{"formula": "tetragonal RhNi₄Al₅ (1 0 1)", "sg": "P4/mmm", "case": "thickness t = 8.5 Å", "xc": "DFT-r2SCAN", "E_vac − EF [eV]": 4.29}
{"formula": "Ta4W3", "sg": "R-3m", "case": "V substituting for Ta (next to 5 Ta and 3 W), 1 in 16", "xc": "DFT-r2SCAN", "near-Fermi-level density of states (DOS, window half-width ≈ 0.4 eV) [states/eV per atom]": 0.817}
{"formula": "tetragonal AgZnVO₄ (1 0 0)", "sg": "I-4", "case": "thickness t = 12.6 Å", "xc": "DFT-r2SCAN", "surface energy σ [J/m2]": 0.55}
{"formula": "Ta7NbC8", "sg": "P2/m", "case": "B substituting for C (site 4 of 4), 1 in 16", "xc": "r2SCAN+SOC", "remark": "doubtful: it includes the strain energy of another functional's geometry", "substitutional energy [eV]": 0.04}